{"formula": "B2 TiRu", "sg": "Pm-3m", "xc": "PBEsol+DMFT", "maximum long-time d-shell magnetic moment in the paramagnetic phase [μB]": 0.074, "largest equal-time local magnetic moment of any d shell [μB]": 1.555, "quasiparticle mass enhancement": 1.115}
{"formula": "Ni₃Fe₂Mn₂", "sg": "Imm2", "xc": "GGA-PBEsol", "remark": "doubtful", "mean atomic volume [Å³/atom]": 10.3}
{"formula": "GaV₃O₈", "sg": "Cm", "case": "NSP calculation", "xc": "r²SCAN", "ΔE with respect to the FM-initialized state [meV per V atom]": 166.9}
{"formula": "Hg₂Cd₄SeSTe₄", "sg": "C222", "case": "+1% equibiaxial strain in (001), other strain components zero", "xc": "Stillinger-Weber (force field)", "E(ε) − E(0) [meV atom⁻¹]": 2.010, "mean in-plane normal stress in the tension-positive convention [GPa]": 1.016}
{"formula": "GaZnNiRh", "sg": "F4̄3m", "case": "+3.6% isotropic strain within the (110) plane", "xc": "MACE-MPA-0 (machine-learned potential)", "mean atomic volume [Å³/atom]": 13.7}
{"formula": "RuBa₂LiO₆", "sg": "Fm3̄m", "xc": "HSE", "mean atomic volume [Å³/atom]": 13.0}
{"formula": "ordered SnSe₁.₅Te₀.₅", "sg": "P6̄m2", "case": "constrained to the Ti₂Se₃Te lattice", "xc": "HSE", "average DOS within approximately ±0.4 eV of the Fermi level [states/eV per atom]": 0.295}
{"formula": "C8H18N2S4", "sg": "C2/m", "xc": "r2SCAN+rVV10", "calculated band gap [eV]": 2.05}
{"formula": "AuAg₂RbS₂", "sg": "C2/m", "case": "C2/m-ordered, unlike-pair fraction 33%", "xc": "MACE-MPA-0 (machine-learned potential)", "E_form [eV atom⁻¹]": -0.45}
{"formula": "MnGeSb₂O₈", "sg": "Cmmm", "xc": "r²SCAN", "remark": "not the ground state", "average DOS within approximately ±0.4 eV of the Fermi level [states/eV per atom]": 0.120, "spin polarization P close to the Fermi level [%]": 83.23, "GH [GPa]": 96.95, "aggregate Young's modulus Y (VRH) [GPa]": 250.4, "maximum spin magnetic moment on a single atom [μB]": 4.203, "polycrystalline Poisson's ratio ν (Hill average)": 0.291}
{"formula": "W₂Ti", "sg": "P6₃/mmc", "xc": "GGA-PBEsol", "bulk modulus K [GPa]": 228}
{"formula": "Sn₆CuLa₂", "sg": "Amm2", "case": "+3% equibiaxial strain in (001), other strain components zero", "xc": "r²SCAN", "average DOS within approximately ±0.2 eV of the Fermi level [states/eV per atom]": 0.298, "E(ε) − E(0) [meV atom⁻¹]": 19.50, "mean in-plane normal stress in the tension-positive convention [GPa]": 3.713}
{"formula": "W₂NbGe₂Si₄", "sg": "Fmm2", "xc": "PET-OMat-S (machine-learned potential)", "bulk modulus K [GPa]": 183}
{"formula": "Ga₅CoY", "sg": "P4/mmm", "xc": "BEEF-vdW", "average DOS within approximately ±0.2 eV of the Fermi level [states/eV per atom]": 0.310}
{"formula": "Mg4TaAg5", "sg": "P4/mmm", "xc": "WC", "mean atomic volume [Å³/atom]": 17.4}
{"formula": "Pd₃HfTe₂Se₆", "sg": "P1", "xc": "r²SCAN", "mean atomic volume [Å³/atom]": 23.6}
{"formula": "Al₃CrZn₂O₈", "sg": "R3̄m", "xc": "PET-OMat-S (machine-learned potential)", "remark": "without LO-TO splitting", "highest optical phonon frequency at Γ [cm⁻¹]": 710}
{"formula": "MgTe", "sg": "P4₂/mnm", "case": "+1% [100] uniaxial strain, lateral dimensions fixed", "xc": "r²SCAN", "strong optical absorption onset E_onset at 10 μm⁻¹ [eV]": 3.872, "optical reflectivity at a wavelength of 589 nm [%]": 16.84, "optical constant n at 589 nm": 2.392, "extinction coefficient at 589 nm": 0.000, "optical constant n at 193 nm": 1.758, "extinction coefficient at 193 nm": 2.207}
{"formula": "C₄H₇N₃Se₂", "sg": "P2₁/c", "xc": "rMS-RPBEl", "remark": "doubtful: the cells may differ in a second way, such as a distortion that only some of them made, so their differences needn't come from the stated change", "harmonic mean of the directional hole effective masses [m_0]": 1.224}
{"formula": "Pt₅IrMo₂", "sg": "Amm2", "case": "+2% isotropic strain within the (001) plane", "xc": "r²SCAN", "a-axis length [Å]": 4.677, "lattice parameter b [Å]": 5.610, "c lattice constant [Å]": 9.456, "density [g/cm^3]": 18.20, "mean nearest-neighbor separation [Å]": 2.701, "d_min(Mo–first shell) [Å]": 2.740}
{"formula": "Al₂Ni₅Fe", "sg": "I4/mmm", "xc": "PET-OMat-S (machine-learned potential)", "mean atomic volume [Å³/atom]": 11.4}
{"formula": "CuY₄O₇", "sg": "C2/m", "xc": "r²SCAN", "average DOS within approximately ±0.4 eV of the Fermi level [states/eV per atom]": 0.063}
{"formula": "TlCs₃F₆", "sg": "I4/mmm", "xc": "HSE", "calculated lowest direct band-gap energy E_dir [eV]": 5.891, "median optical transition energy [eV]": 14.83}
{"formula": "Zn₂CuPdBa₄", "sg": "P6̄m2", "xc": "vdW-DF2", "E_form [eV atom⁻¹]": -0.42}
{"formula": "BiNbO4", "sg": "Cmc21", "case": "+1% uniaxial strain along [100]", "xc": "HSE", "calculated band gap [eV]": 3.69, "measured": "unstrained BiNbO4 (phase not stated): band gap = 2.6 eV"}
{"formula": "GeSn2", "sg": "P-3m1", "xc": "r²SCAN", "E_form [eV atom⁻¹]": 0.09}
{"formula": "C₄H₆Cl₁₀Si₄", "sg": "P1̄", "case": "under 4 GPa pressure", "xc": "rVV10", "remark": "without LO-TO splitting", "highest optical phonon frequency at Γ [cm⁻¹]": 3021}
{"formula": "Ba4Mg3Zn", "sg": "P4/mmm", "xc": "r2SCAN+SOC", "calculated band gap [eV]": 0.00}
{"formula": "W₂NbS₈", "sg": "P3̄m1", "xc": "rev-vdW-DF2", "E_form [eV atom⁻¹]": -0.42}
{"formula": "Ga₂Sr₆O", "sg": "Fm3̄m", "xc": "GGA-PBEsol", "polycrystalline Poisson's ratio ν (Hill average)": 0.336}
{"formula": "In₄AuIrBa₂", "sg": "Amm2", "xc": "GGA-PBEsol", "mean atomic volume [Å³/atom]": 26.4}
{"formula": "Ga4BPAs4", "sg": "Imm2", "xc": "PET-OMAD-S (machine-learned potential)", "mean atomic volume [Å³/atom]": 20.1}